Simulation summary

Task: estimate the RPBE//rev-vdW-DF2 result for the reaction Al(CH3)3* → Al(CH3)2* + CH3* on the Al/Ir termination of IrAl(110) precovered by PF3 at 2.9 per nm² (1.02 nm² of surface per periodic cell) (remark: this method puts whole depositions too far uphill; a bond is so stretched that an adsorbate may be little more than its pieces; an adsorbed state may be short-lived).
Answer: reaction energy E_rxn, non-interacting separate adsorbates -0.91 eV

Q: What does RPBE//r²SCAN+rVV10 give for the etch step (*Ge)2GeI2 → the surface without it + GeI2(g) (GeI2 leaving; once the site has reacted with 1 HI) on (2×1) Ge(100) with one hydrogen atom chemisorbed on each atom of the surface dimers (computational cell spanning 1.28 nm² in the surface plane) (remark: r2SCAN+rVV10 missed its lab check on desorption)?
A: The ΔE_rxn (to separated products) is 0.41 eV and the desorption energy E_des of the volatile product is -0.28 eV.

Task: estimate the rev-vdW-DF2 result for the elementary step *CH3CHCH3 → *CH3CHCH2 + *H on the Si/Ti-terminated (131) facet of TiSi2 (C54 structure, a < b < c) (remark: not checked against measurements).
Answer: reaction energy E_rxn, non-interacting separate adsorbates 0.14 eV

Task: estimate the r²SCAN+rVV10//rev-vdW-DF2 result for the reaction N2O* → N2* + O* on Rh(111) precovered with 1.9 (EtCp) per nm² (1.57 nm² cell) (remark: not checked against measurements; the slab's lower magnetic state isn't used).
Answer: reaction energy E_rxn, non-interacting separate adsorbates -2.34 eV

Task: estimate the rev-vdW-DF2 result for the reaction AlH2(CH3)* → AlH2* + CH3* on Al-terminated D023-ZrAl3(110) (remark: this method puts whole depositions too far uphill).
Answer: reaction energy E_rxn, non-interacting separate adsorbates 0.55 eV

Task: estimate the RPBE//rev-vdW-DF2 result for *Si2H6 + *I → *SiH3SiH2 + *HI on tetragonal MoSi2(112), Si-terminated, with 5.6 I/nm² preadsorbed (1.24 nm² of surface per periodic cell) (remark: not checked against measurements; the surface itself rearranges; the layer rearranges into a higher form than its reference, and a lower one may exist; the search may have missed a lower arrangement of the layer).
Answer: reaction energy E_rxn, non-interacting separate adsorbates 0.48 eV

Task: estimate the HSE06-D3(BJ)//r²SCAN+rVV10 result for the reaction H(g) + SiH3* → SiH2* + H2(g) (abstraction by a radical) at a surface Si atom on otherwise H-covered 3C-SiC(001)-2×1 (a neighbouring Si bears H, 1.52 nm² cell) (remark: not checked against measurements).
Answer: E_rxn (separated products vs. separated reactants) -0.76 eV, product-complex energy relative to the separated reactants (products adsorbed, not yet desorbed) -0.81 eV and desorption energy of the gas-phase product 0.05 eV

Q: What does HSE06-D3(BJ)//r²SCAN+rVV10 give for the etch step (*Si)GeF3 + *Ge-F → *Si + *Ge + GeF4(g) (GeF4 leaving, with a neighbour's F; once the site has reacted with 2 F2) on Si0.5Ge0.5(100)(2×1) with two F per dimer (one on each atom) (at the Ge that starts bonded to F at 1.70, F at 1.76, F at 1.76, F at 2.27 and Si at 2.37 Å, whose 2.37 Å bond breaks, 1.22 nm² cell) (remark: not checked against measurements; may include the relief of strain in an etched pit; one random arrangement of the alloy)?
A: The ΔE_rxn to the adsorbed (pre-desorption) products is 1.07 eV.

Q: What does HSE06-D3(BJ)//r²SCAN+rVV10 give for the etch step (*Si)(*SiH)SiH2 → the surface without it + SiH2(g) (SiH2 leaving; once the site has reacted with 1 H2) on Si(110):H (1 H per top Si) (computational cell spanning 1.25 nm² in the surface plane) (remark: r2SCAN+rVV10 missed its lab check on desorption)?
A: The ΔE_rxn (to separated products) is 3.55 eV.

Task: estimate the r²SCAN+rVV10 result for the reaction Si-O + H2S → Si-SH + H-O of one molecule with one Si-O bond in vitreous Si2N2O (attack at the Si of one SiO1N3 unit, 1.64 Å bond taken as typical, leaving O shared by 2 Si with a bridging angle of 114°) (remark: this method missed its lab check on reaction energies; a learned potential made the glass; other bonds change too; the attacked bond doesn't fully break).
Answer: net reaction energy E_rxn (reference: molecule in vacuum and empty glass matrix, negative values favorable) 2.69 eV

Task: estimate the r²SCAN+rVV10//rev-vdW-DF2 result for the reaction CHNH* → CNH* + H* on Al/Cu-terminated θ-CuAl2(101) (remark: not checked against measurements).
Answer: reaction energy E_rxn, non-interacting separate adsorbates 0.58 eV

Q: What does optB88-vdW//rev-vdW-DF2 give for OH(ads) → H(ads) + O(ads) on Ir(211) with 9.1 O atoms per nm² preadsorbed (1.09 nm² of surface per periodic cell) (remark: not checked against measurements; the layer rearranges into a higher form than its reference, and a lower one may exist; the layer rearranges into a lower form than its reference; the layer has a lower arrangement that the search missed; the search may have missed a lower arrangement of the layer)?
A: The reaction energy E_rxn, non-interacting separate adsorbates is 0.74 eV.

Q: What does optB88-vdW//rev-vdW-DF2 give for Al–CH3CH(CH2)CH3 bond scission in adsorbed Al(CH3CH(CH2)CH3)2(EtCp) giving Al(CH3CH(CH2)CH3)(EtCp)* + CH3CH(CH2)CH3* on Ni2Al3(10-11) with Al termination (remark: this method puts whole depositions too far uphill; an adsorbate's ring lies on the surface, and has nearly left its metal)?
A: The reaction energy E_rxn, non-interacting separate adsorbates is -0.45 eV.

Task: estimate the rev-vdW-DF2 on r²SCAN+rVV10 geometries result for the reaction Hf-O + HBr → Hf-Br + H-O of one molecule with one Hf-O bond in vitreous HfSiO4 (attack on Hf bonded to 6 O, cleaving one typical 2.02 Å bond to O that links 3 Hf, at 113° and 147° to that bond) (remark: the same calculation in r2SCAN+rVV10 missed its lab check on reaction energies; a learned potential made the glass; other bonds change too; the search is unsure in glasses with a metal; the molecule splits at another bond first; the attacked bond doesn't fully break).
Answer: net reaction energy E_rxn (reference: molecule in vacuum and empty glass matrix, negative values favorable) 0.98 eV

Q: What does rev-vdW-DF2 give for H2* dissociation to 2 H* on CoAl(110) (Al/Co termination, 7.7 CH3/nm² precoverage) (0.91 nm² of surface per periodic cell) (remark: not checked against measurements; it may split as it lands)?
A: The reaction energy E_rxn, non-interacting separate adsorbates is -0.86 eV.

Task: estimate the r²SCAN+rVV10 result for the etch step CCl4(g) → CCl3 (on 1 Ru) + Cl (on 1 Ru), where the CCl3 is held only through its Cl, with no bond from its C to the surface (CCl4 breaking its C-Cl bond) on RuO2 (110) surface, no adsorbates (simulation cell with a 1.18 nm² cross-section parallel to the surface) (remark: not checked against measurements; a far lower form of the product probably exists; r2SCAN+rVV10's magnetism here may be an artefact).
Answer: reaction energy from the separated reactants to the product -0.94 eV

Task: estimate the rev-vdW-DF2 result for the reaction Mo(CH2CHCH2)Cp(CO)2* → Mo(CH2CHCH2)(CO)2* + (Cp)* on Mo(111) (remark: this method puts whole depositions too far uphill).
Answer: reaction energy E_rxn, non-interacting separate adsorbates -0.97 eV

Q: What does rev-vdW-DF2 give for the CH3CH2CH2C* → CH3CH2CHC* + H* step on the (001) face of Al/Cu-terminated η2-CuAl, indexed with b < c < a (remark: not checked against measurements)?
A: The reaction energy E_rxn, non-interacting separate adsorbates is 0.53 eV.

Q: What does optB88-vdW//rev-vdW-DF2 give for the reaction Hf(N(CH3)2)2(Cp)* → Hf(N(CH3)2)(Cp)* + N(CH3)2* on Si-terminated HfSi(210) (axes b < c < a) (remark: this method puts whole depositions too far uphill)?
A: The reaction energy E_rxn, non-interacting separate adsorbates is 0.43 eV.

Task: estimate the optB88-vdW//rev-vdW-DF2 result for the elementary step H2* → 2 H* on the Si-terminated (111) surface of NiSi2 bearing 13.0 preadsorbed Si per nm² (1.15 nm² of surface per periodic cell) (remark: not checked against measurements).
Answer: reaction energy E_rxn, non-interacting separate adsorbates -0.61 eV

Task: estimate the r²SCAN+rVV10 result for the etch step (*C)3CH + OH(g) → (*C)3C• + H2O(g) (OH• taking H) on H-saturated diamond(111) surface with each top C bearing one H (simulation cell with a 0.88 nm² cross-section parallel to the surface) (remark: not checked against measurements).
Answer: reaction energy at infinite separation of both reactants and products -0.88 eV, final-state energy before desorption, relative to the separated reactants -1.21 eV and desorption energy of the volatile product 0.34 eV

Q: What does rev-vdW-DF2//r²SCAN+rVV10 give for the reaction GaMe3 → GaMe2* + Me* (dissociative adsorption) on pristine α-quartz SiO2(0001) reconstructed to close the surface with siloxane bridges (calculated in a cell of 1.44 square nanometers) (remark: not checked against measurements; another bond may react more easily; may be largely strain)?
A: The reaction energy relative to the separated reactants is 2.18 eV.

Q: What does r²SCAN+rVV10//rev-vdW-DF2 give for the reaction Hf(CH3O)(MeCp)2(NH2)* → Hf(CH3OH)(MeCp)2(NH)* on Hf/N-terminated HfN(100) (remark: this method puts whole depositions too far uphill; a pose with a barely broken bond is lower)?
A: The reaction energy E_rxn, non-interacting separate adsorbates is 1.97 eV.

Task: estimate the rev-vdW-DF2 result for the cleavage of one N atom from adsorbed CH3NC(CH3)N to form CH3CNCH3* and N* on the Sc/Si termination of ScSi(010) (axes chosen so that c < a < b) (remark: not checked against measurements).
Answer: reaction energy E_rxn, non-interacting separate adsorbates 0.52 eV